DFT results

crystal; case; functional; remark; result
(-111)-oriented β-ZrF4 surface; ligand transfer F* + SiCl2(CH3)2 → Cl* + SiFCl(CH3)2, which hands Cl to a top Zr atom (originally bonded to 6 F), 1.80 nm² surface cell; RPBE//r²SCAN+rVV10; "r2SCAN+rVV10 missed its lab check on barriers; the barrier may be largely the molecule's release from another site"; "activation barrier (from the adsorbed state) 0.71 eV; transition-state energy (relative to the separated reactants) 1.20 eV; reverse barrier (from the adsorbed products) 0.79 eV; overall barrier (largest rise from any state to a later one, desorption included) 1.20 eV"
the reaction Hf(NH)I4* → HfI4* + NH* on Hf/N-terminated HfN(100); -; harmonic transition-state theory on r²SCAN+rVV10//rev-vdW-DF2; "the same calculation in rev-vdW-DF2 missed its lab check on barriers; the saddle has no imaginary mode on a rigid slab"; "log10 of the forward rate constant in s⁻¹ (200 °C) -9.7; log10 of the forward rate constant in s⁻¹ (300 °C) -5.9; log10 of the forward rate constant in s⁻¹ (400 °C) -3.2; log10 of the backward rate constant in s⁻¹ (300 °C, per site at unit coverages) 0.7"
amorphous indium gallium zinc oxide with an atomic ratio of In:Ga:Zn = 1:1:4; "Zn atom (bonded to 4 O; 3.28 Å from the defect) at an O vacancy holding one H (charge +1; as H on metal; the missing O was bonded to 1 Ga and 2 Zn; nearest metals Ga at 1.8 Å, Zn at 2.1 Å, Zn at 2.8 Å, Zn at 3.2 Å and Zn at 3.3 Å)"; DFT-r2SCAN; "not checked against measurements; a learned potential made the glass; without the cell's charged background, about 0.2 eV higher per unit of positive charge; with the core hole its sign may differ"; "initial-state Zn 1s binding-energy shift (relative to its element's mean in the defect-free film) 0.24 eV; initial-state Zn 1s binding-energy shift (relative to the same atom without the defect) 0.02 eV"
amorphous In-Ga oxide (In:Ga = 1:1); "Ga atom (bonded to 4 O; to 5 O without the defect; 2.22 Å from the defect) at an O vacancy (charge +2; the missing O was bonded to 1 In and 2 Ga; nearest metals Ga at 2.2 Å, Ga at 2.3 Å, In at 2.5 Å, Ga at 2.8 Å and Ga at 3.6 Å)"; DFT-r2SCAN; "such values missed their lab check; a learned potential made the glass"; "quadrupole coupling C_Q of ⁷¹Ga -29.9 MHz; field-gradient asymmetry η 0.21"